First-principles data

## MoCl$_{4}$(ads) → MoCl$_{3}$(ads) + Cl(ads) on Mo(110) at a CO precoverage of 10.7 nm⁻², slab cell with a surface area of 1.12 nm²
harmonic transition-state theory on optB88-vdW//rev-vdW-DF2 results
remark: the same calculation in rev-vdW-DF2 missed its lab check on clean surfaces' barriers; it may split as it lands; a ligand has nearly left the adsorbed molecule; the saddle has no imaginary mode on a rigid slab; may be too fast, as any rise to the separated fragments isn't counted
log10 k$_{f}$(200 °C) in s⁻¹: 3.9
log10 k$_{f}$(300 °C) in s⁻¹: 5.2
log10 k$_{f}$(400 °C) in s⁻¹: 6.1